Relaxed structures from a DFT study of Al on Ge's site at the perfect screw dislocation in Ge (Fd-3m)

They can include metastable forms and reference structures, such as a clean host or a free molecule. Learned potentials proposed many of the starting structures, and made any amorphous part.

The defect in the dipole's cell (AlGe575), relaxed in r2SCAN:
576
Lattice="21.2816 -19.7002 2.0054 20.7081 19.7002 -2.014 0 0 16.0607" pbc="T T T"
Ge 30.173 10.248 -1.002
Ge 27.838 9.477 -0.774
Ge 13.867 6.904 -0.66
Ge 13.872 9.363 -0.726
Ge 25.523 6.192 -0.561
Ge 16.188 10.209 -0.584
Ge 23.175 10.286 -0.567
Ge 16.185 12.671 -0.552
Ge 25.487 13.591 -0.607
Ge 18.553 6.14 -0.489
Ge 20.867 6.983 -0.478
Ge 20.856 9.445 -0.524
Ge 23.166 12.749 -0.515
Ge 18.5 13.511 -0.474
Ge 18.586 3.68 -0.342
Ge 18.476 15.971 -0.337
Ge 20.782 16.824 -0.314
Ge 20.718 19.28 -0.055
Ge 14.189 -0.475 0.048
Ge 16.447 0.378 -0.034
Ge 40.81 0.404 0.001
Ge 5.839 0.471 0.085
Ge 30.074 0.513 0.333
Ge 25.76 -3.662 0.409
Ge 14.115 -2.94 0.374
Ge 5.716 2.92 0.373
Ge 36.079 3.639 0.403
Ge 28.075 -2.807 0.545
Ge 33.782 2.759 0.536
Ge 8.048 3.672 0.629
Ge 11.826 -6.298 0.748
Ge 11.836 -3.877 0.668
Ge 8.047 6.151 0.731
Ge 30.467 -6.968 0.866
Ge 31.35 6.966 0.879
Ge 10.361 9.421 1.008
Ge 31.359 9.428 0.953
Ge 9.473 -6.99 1.085
Ge 10.361 6.953 1.09
Ge 32.785 -6.173 1.231
Ge 28.994 6.282 1.222
Ge 12.7 10.189 1.239
Ge 32.772 -3.7 1.298
Ge 28.987 3.864 1.297
Ge 26.677 10.29 1.285
Ge 26.674 12.758 1.347
Ge 7.065 -2.775 1.439
Ge 12.753 2.799 1.403
Ge 15.051 6.107 1.396
Ge 17.361 9.404 1.44
Ge 24.349 9.472 1.422
Ge 15.012 13.487 1.445
Ge 15.071 3.645 1.55
Ge 22.041 6.169 1.537
Ge 17.37 6.944 1.492
Ge 24.357 7.011 1.457
Ge 19.678 10.245 1.483
Ge 19.668 12.705 1.528
Ge 21.982 13.547 1.517
Ge 4.75 -3.64 1.563
Ge 35.1 -2.931 1.58
Ge 26.709 2.921 1.592
Ge 10.755 -0.568 1.675
Ge 19.76 2.858 1.701
Ge 22.066 3.707 1.677
Ge 21.951 16.006 1.663
Ge 35.007 -0.474 1.873
Ge 26.613 0.455 1.922
Ge 17.54 -0.454 2.035
Ge 24.362 -0.399 2.002
Ge 2.292 0.439 1.987
Ge 12.971 0.37 1.963
Ge 19.84 0.402 1.982
Ge 37.317 0.375 1.992
Ge 6.976 -0.34 2.115
Ge 20.04 -16.84 2.275
Ge 22.345 -15.985 2.296
Ge 22.239 -3.698 2.303
Ge 17.595 -2.913 2.278
Ge 24.543 -2.846 2.346
Ge 22.322 -13.525 2.434
Ge 19.958 -6.999 2.439
Ge 22.271 -6.157 2.449
Ge 15.288 -3.756 2.383
Ge 37.261 2.826 2.356
Ge 4.545 3.741 2.386
Ge 17.661 -12.759 2.477
Ge 24.637 -12.684 2.51
Ge 17.652 -10.3 2.529
Ge 24.637 -10.223 2.543
Ge 19.969 -9.459 2.484
Ge 15.301 -6.215 2.524
Ge 15.344 -13.6 2.572
Ge 26.96 -6.918 2.617
Ge 10.626 -2.894 2.614
Ge 12.985 -9.5 2.737
Ge 26.953 -9.377 2.684
Ge 12.989 -7.049 2.742
Ge 29.313 -3.644 2.681
Ge 32.552 3.642 2.659
Ge 29.297 -6.119 2.809
Ge 9.202 3.008 2.763
Ge 32.545 6.109 2.808
Ge 30.075 0.611 2.931
Ge 9.104 0.598 3.047
Ge 30.175 10.264 3.019
Ge 33.984 -7.06 3.233
Ge 8.3 -6.132 3.163
Ge 30.195 3.016 3.221
Ge 11.55 6.115 3.169
Ge 8.316 -3.656 3.284
Ge 31.63 -2.889 3.333
Ge 11.553 3.644 3.315
Ge 27.841 7.027 3.289
Ge 13.866 9.396 3.298
Ge 27.842 9.485 3.275
Ge 13.874 6.931 3.364
Ge 16.189 10.217 3.432
Ge 23.171 10.278 3.446
Ge 25.484 13.578 3.395
Ge 18.545 6.132 3.524
Ge 25.52 6.203 3.463
Ge 20.861 6.977 3.533
Ge 20.853 9.438 3.488
Ge 16.181 12.677 3.464
Ge 23.165 12.739 3.496
Ge 18.496 13.518 3.544
Ge 36.278 -3.752 3.583
Ge 3.546 -2.836 3.631
Ge 16.263 2.818 3.616
Ge 25.538 3.744 3.591
Ge 38.587 -2.91 3.693
Ge 23.233 2.894 3.708
Ge 18.574 3.67 3.669
Ge 18.471 15.979 3.683
Ge 20.777 16.827 3.706
Ge 38.544 -0.451 3.94
Ge 27.958 -0.336 3.87
Ge 3.381 -0.392 3.985
Ge 20.996 -0.422 4.024
Ge 16.308 0.37 3.989
Ge 23.274 0.438 3.995
Ge 33.97 0.372 4.005
Ge 40.842 0.402 3.993
Ge 20.701 19.282 3.99
Ge 13.989 -0.489 4.098
Ge 5.639 0.459 4.065
Ge 23.523 -16.807 4.277
Ge 18.864 -16.027 4.32
Ge 18.765 -3.732 4.303
Ge 21.07 -2.878 4.279
Ge 31.747 -0.562 4.281
Ge 18.791 -6.191 4.441
Ge 25.747 -3.638 4.42
Ge 14.113 -2.939 4.388
Ge 5.714 2.923 4.39
Ge 36.067 3.642 4.428
Ge 18.836 -13.566 4.463
Ge 25.81 -13.501 4.52
Ge 21.152 -12.721 4.452
Ge 21.144 -10.259 4.494
Ge 23.463 -9.416 4.536
Ge 16.476 -7.03 4.519
Ge 23.457 -6.953 4.482
Ge 28.064 -2.775 4.534
Ge 14.166 -12.787 4.626
Ge 16.48 -9.49 4.553
Ge 25.777 -6.107 4.579
Ge 11.78 -3.689 4.644
Ge 33.747 2.799 4.574
Ge 28.13 -12.684 4.694
Ge 14.165 -10.332 4.695
Ge 28.132 -10.226 4.708
Ge 11.782 -6.169 4.749
Ge 7.993 3.861 4.684
Ge 8.003 6.281 4.762
Ge 30.468 -6.981 4.886
Ge 31.355 6.951 4.884
Ge 30.46 -9.442 4.963
Ge 10.365 9.432 5.024
Ge 31.356 9.417 4.963
Ge 9.467 -6.969 5.111
Ge 10.357 6.97 5.098
Ge 32.823 -6.292 5.222
Ge 29.035 6.16 5.246
Ge 32.827 -3.87 5.29
Ge 29.041 3.684 5.346
Ge 12.695 10.214 5.278
Ge 26.657 10.318 5.302
Ge 7.075 -2.817 5.42
Ge 15.051 6.089 5.409
Ge 24.342 9.474 5.44
Ge 26.657 12.773 5.368
Ge 12.764 2.76 5.451
Ge 17.369 6.938 5.508
Ge 24.345 7.013 5.475
Ge 17.362 9.402 5.454
Ge 19.681 10.243 5.497
Ge 19.673 12.706 5.539
Ge 15.014 13.488 5.468
Ge 21.99 13.55 5.529
Ge 4.757 -3.661 5.564
Ge 35.109 -2.938 5.595
Ge 26.709 2.923 5.603
Ge 15.08 3.621 5.57
Ge 22.031 6.174 5.552
Ge 9.072 0.551 5.689
Ge 19.751 2.86 5.713
Ge 22.057 3.713 5.69
Ge 21.962 16.012 5.674
Ge 35.179 -0.473 5.926
Ge 26.821 0.472 5.894
Ge 17.532 -0.457 6.002
Ge 6.857 -0.388 5.979
Ge 24.505 -0.387 6.003
Ge 19.813 0.402 5.973
Ge 37.441 0.373 6.006
Ge 12.853 0.325 6.128
Ge 2.292 0.437 6.056
Ge 20.05 -16.843 6.287
Ge 22.354 -15.994 6.308
Ge 22.249 -3.688 6.322
Ge 17.587 -2.913 6.285
Ge 22.33 -13.533 6.447
Ge 15.282 -3.761 6.402
Ge 24.561 -2.836 6.373
Ge 37.277 2.818 6.363
Ge 4.543 3.741 6.4
Ge 17.658 -12.757 6.496
Ge 24.644 -12.69 6.525
Ge 17.652 -10.296 6.547
Ge 19.97 -9.455 6.502
Ge 19.963 -6.994 6.459
Ge 15.3 -6.22 6.531
Ge 22.278 -6.149 6.467
Ge 15.34 -13.597 6.598
Ge 24.636 -10.231 6.558
Ge 26.954 -6.948 6.626
Ge 9.202 2.875 6.63
Ge 12.979 -9.498 6.721
Ge 26.961 -9.414 6.692
Ge 12.979 -7.037 6.707
Ge 29.271 -3.657 6.671
Ge 32.507 3.635 6.71
Ge 29.277 -6.129 6.819
Ge 10.627 -3.022 6.778
Ge 32.522 6.11 6.831
Ge 31.714 -0.612 6.925
Ge 30.173 10.25 7.029
Ge 10.725 -0.612 7.063
Ge 8.279 -6.127 7.19
Ge 31.624 -3.022 7.216
Ge 11.529 6.11 7.176
Ge 33.975 -7.029 7.295
Ge 8.276 -3.657 7.333
Ge 11.512 3.636 7.297
Ge 27.833 7.033 7.255
Ge 13.873 9.361 7.301
Ge 27.836 9.483 7.259
Ge 30.191 2.881 7.369
Ge 13.868 6.903 7.369
Ge 16.188 10.209 7.446
Ge 25.488 13.591 7.425
Ge 18.553 6.141 7.542
Ge 25.52 6.197 7.469
Ge 20.856 9.445 7.508
Ge 23.174 10.287 7.464
Ge 16.185 12.672 7.48
Ge 23.167 12.75 7.516
Ge 36.277 -3.754 7.602
Ge 3.567 -2.841 7.637
Ge 16.282 2.826 7.644
Ge 25.536 3.738 7.61
Ge 20.867 6.984 7.553
Ge 18.501 13.51 7.556
Ge 38.583 -2.909 7.717
Ge 23.228 2.894 7.714
Ge 18.586 3.681 7.69
Ge 18.476 15.97 7.695
Ge 20.782 16.823 7.716
Ge 33.843 0.315 7.881
Ge 38.533 -0.455 8.003
Ge 3.523 -0.392 8.008
Ge 20.979 -0.421 8.011
Ge 27.846 -0.387 8.02
Ge 16.446 0.379 7.999
Ge 23.279 0.434 7.959
Ge 40.814 0.403 8.031
Ge 20.719 19.279 7.976
Ge 14.189 -0.474 8.08
Ge 5.84 0.471 8.115
Ge 23.518 -16.805 8.304
Ge 18.872 -16.024 8.329
Ge 18.758 -3.727 8.314
Ge 21.064 -2.877 8.291
Ge 30.061 0.555 8.295
Ge 25.754 -3.661 8.439
Ge 14.115 -2.939 8.405
Ge 5.716 2.92 8.404
Ge 36.068 3.618 8.431
Ge 18.841 -13.565 8.475
Ge 25.812 -13.5 8.545
Ge 21.154 -12.722 8.462
Ge 21.146 -10.262 8.508
Ge 23.462 -9.42 8.55
Ge 16.467 -7.031 8.536
Ge 23.455 -6.96 8.498
Ge 18.782 -6.189 8.455
Ge 14.147 -12.779 8.646
Ge 16.473 -9.492 8.57
Ge 25.775 -6.124 8.593
Ge 28.072 -2.815 8.586
Ge 33.753 2.752 8.558
Ge 14.146 -10.31 8.708
Ge 11.836 -3.876 8.699
Ge 8.048 3.672 8.659
Ge 28.125 -12.663 8.761
Ge 28.129 -10.209 8.754
Ge 11.827 -6.297 8.779
Ge 8.047 6.151 8.761
Ge 30.465 -6.967 8.899
Ge 31.351 6.965 8.912
Ge 30.465 -9.435 8.98
Ge 10.361 9.421 9.038
Ge 31.358 9.427 8.984
Ge 9.473 -6.988 9.116
Ge 10.361 6.954 9.12
Ge 28.995 6.276 9.246
Ge 32.78 -6.166 9.253
Ge 28.989 3.857 9.325
Ge 12.699 10.19 9.262
Ge 26.677 10.29 9.319
Ge 32.771 -3.688 9.354
Ge 12.753 2.8 9.434
Ge 15.05 6.108 9.427
Ge 26.674 12.759 9.38
Ge 7.065 -2.775 9.47
Ge 17.369 6.944 9.522
Ge 24.357 7.012 9.489
Ge 17.361 9.405 9.471
Ge 24.349 9.473 9.454
Ge 19.678 10.246 9.514
Ge 15.011 13.489 9.475
Ge 21.981 13.547 9.548
Ge 4.75 -3.64 9.594
Ge 35.105 -2.936 9.613
Ge 26.709 2.919 9.617
Ge 15.071 3.645 9.581
Ge 22.041 6.17 9.568
Ge 19.667 12.706 9.559
Ge 10.755 -0.568 9.706
Ge 19.761 2.858 9.732
Ge 22.068 3.708 9.709
Ge 21.95 16.006 9.694
Ge 34.985 -0.487 9.917
Ge 26.637 0.454 9.945
Ge 24.379 -0.397 10.025
Ge 2.292 0.438 10.017
Ge 12.971 0.371 9.995
Ge 19.842 0.402 10.015
Ge 37.303 0.369 10.013
Ge 17.541 -0.454 10.067
Ge 6.976 -0.34 10.146
Ge 20.04 -16.841 10.307
Ge 22.345 -15.985 10.327
Ge 22.24 -3.699 10.333
Ge 17.596 -2.913 10.309
Ge 15.288 -3.756 10.414
Ge 24.546 -2.845 10.38
Ge 37.251 2.818 10.39
Ge 4.544 3.74 10.417
Ge 22.322 -13.526 10.464
Ge 17.654 -12.77 10.507
Ge 24.636 -12.685 10.54
Ge 19.966 -9.464 10.515
Ge 19.957 -7.002 10.469
Ge 22.271 -6.158 10.48
Ge 15.333 -13.612 10.601
Ge 17.648 -10.306 10.56
Ge 24.636 -10.224 10.574
Ge 26.96 -6.92 10.649
Ge 15.301 -6.215 10.555
Ge 10.625 -2.894 10.646
Ge 26.952 -9.379 10.715
Ge 29.319 -3.648 10.72
Ge 32.546 3.63 10.7
Ge 12.985 -9.501 10.768
Ge 12.988 -7.049 10.773
Ge 29.296 -6.122 10.843
Ge 9.201 3.008 10.793
Ge 32.544 6.1 10.838
Ge 30.121 0.582 10.914
Ge 9.104 0.598 11.079
Ge 30.176 10.261 11.051
Ge 8.3 -6.131 11.195
Ge 30.193 2.989 11.242
Ge 11.549 6.116 11.199
Ge 33.983 -7.059 11.257
Ge 8.316 -3.656 11.315
Ge 11.553 3.644 11.345
Ge 27.847 7.015 11.321
Ge 13.864 9.399 11.327
Ge 27.844 9.476 11.305
Ge 31.629 -2.878 11.375
Ge 13.873 6.933 11.393
Ge 25.483 13.578 11.427
Ge 25.523 6.199 11.493
Ge 20.852 9.438 11.519
Ge 16.188 10.217 11.462
Ge 23.171 10.278 11.477
Ge 16.179 12.677 11.495
Ge 23.164 12.739 11.528
Ge 36.275 -3.751 11.624
Ge 16.263 2.818 11.647
Ge 25.544 3.74 11.623
Ge 18.545 6.132 11.554
Ge 20.861 6.977 11.564
Ge 18.494 13.519 11.574
Ge 38.585 -2.911 11.722
Ge 3.545 -2.837 11.662
Ge 23.238 2.892 11.739
Ge 18.575 3.67 11.7
Ge 18.468 15.98 11.714
Ge 20.774 16.827 11.737
Ge 27.989 -0.34 11.887
Ge 38.533 -0.453 11.969
Ge 3.38 -0.392 12.016
Ge 33.932 0.338 12.044
Ge 16.309 0.37 12.02
Ge 23.292 0.436 12.024
Ge 40.834 0.4 12.019
Ge 20.695 19.282 12.019
Ge 13.989 -0.49 12.129
Ge 21.008 -0.421 12.053
Ge 5.638 0.459 12.096
Ge 23.522 -16.808 12.307
Ge 18.857 -16.032 12.349
Ge 18.767 -3.732 12.333
Ge 21.072 -2.879 12.31
Ge 31.703 -0.574 12.346
Ge 14.113 -2.94 12.419
Ge 5.713 2.922 12.421
Ge 18.832 -13.57 12.494
Ge 21.148 -12.724 12.482
Ge 21.142 -10.261 12.524
Ge 16.476 -7.032 12.549
Ge 23.457 -6.954 12.512
Ge 18.791 -6.192 12.471
Ge 25.755 -3.639 12.451
Ge 36.053 3.631 12.463
Ge 25.809 -13.503 12.55
Ge 16.479 -9.493 12.584
Ge 23.461 -9.418 12.566
Ge 25.776 -6.108 12.611
Ge 28.073 -2.779 12.576
Ge 33.736 2.772 12.614
Ge 14.164 -12.794 12.658
Ge 28.129 -12.686 12.724
Ge 14.164 -10.337 12.725
Ge 28.131 -10.229 12.738
Ge 11.78 -3.69 12.675
Ge 7.992 3.86 12.715
Ge 11.782 -6.17 12.78
Ge 8.002 6.28 12.793
Ge 30.469 -6.984 12.921
Ge 31.358 6.942 12.917
Ge 30.458 -9.444 12.994
Ge 31.356 9.41 12.993
Ge 9.467 -6.971 13.142
Ge 10.356 6.97 13.129
Ge 10.365 9.431 13.055
Ge 32.827 -6.301 13.247
Ge 32.822 -3.888 13.327
Ge 29.043 6.138 13.276
Ge 12.694 10.212 13.31
Ge 26.659 10.313 13.331
Ge 29.052 3.658 13.387
Ge 15.049 6.091 13.44
Ge 26.657 12.77 13.398
Ge 7.075 -2.817 13.451
Ge 12.764 2.76 13.481
Ge 17.368 6.938 13.538
Ge 24.348 7.01 13.505
Ge 17.361 9.402 13.484
Ge 24.343 9.471 13.47
Ge 19.68 10.244 13.527
Ge 15.012 13.489 13.499
Ge 4.756 -3.661 13.595
Ge 35.097 -2.931 13.631
Ge 26.714 2.917 13.635
Ge 15.08 3.623 13.6
Ge 22.033 6.172 13.582
Ge 19.671 12.706 13.569
Ge 21.988 13.551 13.56
Ge 9.072 0.551 13.72
Ge 19.753 2.859 13.743
Ge 22.06 3.712 13.72
Ge 21.96 16.012 13.704
Ge 26.847 0.468 13.925
Ge 17.536 -0.458 14.031
Ge 35.158 -0.463 13.986
Ge 6.857 -0.389 14.01
Ge 24.525 -0.389 14.033
Ge 19.818 0.402 14.001
Ge 37.426 0.368 14.033
Ge 2.288 0.436 14.086
Ge 12.852 0.325 14.158
Ge 20.045 -16.846 14.317
Ge 22.35 -15.996 14.337
Ge 17.588 -2.914 14.314
Ge 15.283 -3.762 14.432
Ge 22.253 -3.688 14.352
Ge 24.565 -2.838 14.404
Ge 37.274 2.816 14.395
Ge 4.541 3.74 14.43
Ge 22.327 -13.536 14.477
Ge 17.654 -12.762 14.526
Ge 19.969 -9.457 14.533
Ge 19.963 -6.996 14.489
Ge 22.279 -6.15 14.497
Ge 15.335 -13.606 14.63
Ge 24.641 -12.694 14.555
Ge 17.651 -10.299 14.577
Ge 24.633 -10.236 14.588
Ge 15.3 -6.221 14.561
Ge 26.957 -9.421 14.723
Ge 12.979 -7.04 14.736
Ge 26.951 -6.957 14.656
Ge 29.291 -3.669 14.708
Ge 9.202 2.875 14.661
Ge 12.978 -9.501 14.751
Ge 10.627 -3.022 14.808
Ge 32.498 3.615 14.758
Ge 29.269 -6.134 14.851
Ge 32.522 6.094 14.864
Al 31.712 -0.598 14.967
Ge 10.724 -0.613 15.093
Ge 8.279 -6.129 15.22
Ge 31.635 -3.009 15.238
Ge 11.529 6.11 15.206
Ge 33.974 -7.031 15.327
Ge 11.512 3.636 15.328
Ge 27.837 7.025 15.282
Ge 8.276 -3.659 15.363
Ge 30.18 2.842 15.427
Ge 36.274 -3.753 15.63
Ge 25.538 3.733 15.64
Ge 38.579 -2.908 15.749
Ge 3.566 -2.84 15.667
Ge 16.281 2.826 15.673
Ge 23.23 2.892 15.744
Ge 38.529 -0.453 16.03
Ge 3.521 -0.391 16.038
Ge 20.983 -0.422 16.039
Ge 33.816 0.327 15.961
Ge 23.284 0.432 15.985
Ge 27.848 -0.368 16.077
Ge 23.516 -16.805 16.333
Ge 18.758 -3.727 16.344
Ge 21.064 -2.878 16.32
Ge 18.868 -16.025 16.359
Ge 18.841 -13.566 16.505
Ge 21.154 -12.722 16.492
Ge 21.145 -10.262 16.538
Ge 23.455 -6.96 16.529
Ge 18.782 -6.189 16.485
Ge 25.811 -13.501 16.575
Ge 16.473 -9.493 16.6
Ge 23.462 -9.421 16.579
Ge 16.467 -7.032 16.565
Ge 25.774 -6.125 16.621
Ge 14.145 -12.783 16.678
Ge 14.146 -10.313 16.738
Ge 28.124 -12.664 16.792
Ge 28.128 -10.211 16.784
Ge 30.464 -9.435 17.012
